DFT results

Te (tellurium), (0001) slab, thickness ≈ 14 Å, S substituted for the outermost Te by HSEsol (remark: doubtful: this k-mesh is coarse for a metal) -> work function 5.64 eV
KCu₄S₃ (space group P4/mmm, #123) by rSCAN (remark: doubtful) -> density of states within about 0.4 eV of the Fermi level 0.396 states/eV per atom
ordered Ga₀.₅Al₀.₅N (112̄0) surface (space group P3m1, #156), 6.3 Å thin film by revPBE (remark: doubtful: it includes the strain energy of another functional's geometry) -> surface energy 1.94 J/m²
Fe₂AsCl, Te incorporated on the Cl sublattice in a sheet, Te doping level: 25% by DFT-PBEsol (remark: doubtful) -> work function 5.07 eV
Si6CGe5 (space group P3m1), neutral C interstitial, 36-atom cell by DFT-PBE -> largest shift of a host atom 0.431 Å
BaCo₂As₂O₈ (space group R3̄, #148) by DFT-PBE -> formation energy -1.45 eV per atom
Ru₂GaP (space group P2₁, #4) by DFT-PBE -> formation energy -0.41 eV per atom
r-boron nitride, two-dimensional structure, 3 layers thick by DFT (r2SCAN) (remark: doubtful) -> electron affinity 1.06 eV; vs measured: BN (cubic, F-43m): electron affinity -0.3 eV